MACE-MPA-0 (machine-learned potential) run on Cr2CuS2Te2 [Cm, no. 8] finished: B_0 = 64 GPa